DFT results

| Compound | Space group | Case | Theory | Volume [Å³/atom] |
|---|---|---|---|---|
| Na2SiS3 | Cmc21 | - | HSE06 hybrid DFT | 24 |
| Zn4HgSeTe4 | Cm | under 6 GPa pressure | MACE-MPA-0 (machine-learned potential) | 27 |